First-principles data

The N–B complex (N_{Ge}–B_{Ge}) in diamond-cubic germanium (Fd-3m) (experimental lattice constants, q = 0, C_3v point group) was studied in RPBE, where its mean distance from N to 3 Ge neighbours (for the defect's N, 64-site cell, one k-point) equals 1.973 Å and its mean distance from B to 3 Ge neighbours (for the defect's B, 64-site cell, one k-point) equals 2.063 Å.